Formula, Space group, Method, Result
triclinic IrBaO₄, P-1, r²SCAN, ΔH_f -1.58 eV per atom
rhombohedral CaTl₃Na₃I₈, R-3m, r2SCAN+rVV10, average Na vibrational frequency ω_av 128 1/cm; average Tl vibrational frequency ω_av 42 1/cm; average Ca vibrational frequency ω_av 156 1/cm; average I vibrational frequency ω_av 62 1/cm